LAK on r²SCAN geometries run on InGaZnO₄ in a low-density amorphous state at 5.24 g/cm³, Ga atom (bonded to 4 O; 3.62 Å from the defect) at interstitial H (charge -1; as H on metal; nearest metals Ga at 1.5 Å, Zn at 2.7 Å, Ga at 2.8 Å, Ga at 3.0 Å and In at 3.0 Å) (remark: such values missed their lab check; a learned potential made the glass; usually not the lowest form at this charge) finished: ⁷¹Ga quadrupole coupling constant (C_Q) = 20.4 MHz
r2SCAN run on non-crystalline In–Ga–Zn oxide with [In]:[Ga]:[Zn] = 4:2:3, Ga atom (bonded to 4 O at 1.80 to 1.85 Å), pristine, quenched model 3 (remark: such values missed their lab check; a learned potential made the glass) finished: ⁷¹Ga quadrupole coupling constant (C_Q) = -8.1 MHz, EFG asymmetry parameter η = 0.77
LAK on r²SCAN geometries run on amorphous In-Ga oxide (In:Ga = 1:5), Ga atom (bonded to 4 O; 2.96 Å from the defect) at an O vacancy holding two H (charge 0; as two H on metals; the missing O was bonded to 3 Ga; nearest metals Ga at 2.0 Å, Ga at 2.0 Å, Ga at 2.5 Å, Ga at 3.2 Å and Ga at 3.6 Å) (remark: such values missed their lab check; a learned potential made the glass) finished: ⁷¹Ga quadrupole coupling constant (C_Q) = 14.4 MHz
r2SCAN run on non-crystalline In–Ga–Zn oxide with [In]:[Ga]:[Zn] = 1:1:2, Ga atom (bonded to 4 O; 3.14 Å from the defect) at an O vacancy (charge +2; the missing O was bonded to 1 Ga and 2 Zn; nearest metals Zn at 1.9 Å, Zn at 2.1 Å, Ga at 2.6 Å, Ga at 3.1 Å and Zn at 3.2 Å) (remark: such values missed their lab check; a learned potential made the glass) finished: ⁷¹Ga quadrupole coupling constant (C_Q) = 16.0 MHz, EFG asymmetry parameter η = 0.49
r²SCAN with semicore states run on non-crystalline In–Ga–Zn oxide with [In]:[Ga]:[Zn] = 2:2:1, Ga atom (bonded to 4 O at 1.81 to 1.89 Å) (the higher in coupling of 2 such), pristine, quenched model 6 (remark: such values missed their lab check; a learned potential made the glass) finished: ⁷¹Ga quadrupole coupling constant (C_Q) = 23.4 MHz
r2SCAN run on amorphous oxide of Ga and Zn in the atomic ratio 5:1, Ga atom (bonded to 5 O; 2.65 Å from the defect) at interstitial H (charge -1; as a hydroxyl; nearest metals Ga at 2.5 Å, Ga at 2.6 Å, Ga at 2.6 Å, Ga at 2.7 Å and Ga at 2.8 Å) (remark: such values missed their lab check; a learned potential made the glass; metals trap two of the electrons, and in HSE06 such forms are almost never as stable as charge +1) finished: ⁷¹Ga quadrupole coupling constant (C_Q) = 18.9 MHz, EFG asymmetry parameter η = 0.25
r2SCAN run on non-crystalline In–Ga–Zn oxide with [In]:[Ga]:[Zn] = 1:2:1, Ga atom (bonded to 4 O; 3.25 Å from the defect) at an O vacancy (charge +2; the missing O was bonded to 2 Ga and 1 Zn; nearest metals Zn at 2.1 Å, Ga at 2.7 Å, Ga at 2.9 Å, Ga at 3.3 Å and Ga at 3.3 Å) (remark: such values missed their lab check; a learned potential made the glass; includes a lasting rearrangement of the glass) finished: ⁷¹Ga quadrupole coupling constant (C_Q) = 10.7 MHz, EFG asymmetry parameter η = 0.67
HSE06 on r²SCAN geometries run on amorphous-phase Ga₂O₃, Ga atom (bonded to 5 O at 1.88 to 2.05 Å) (the lower in coupling of 2 such), pristine, quenched model 3 (remark: such values missed their lab check; a learned potential made the glass) finished: ⁷¹Ga quadrupole coupling constant (C_Q) = -14.0 MHz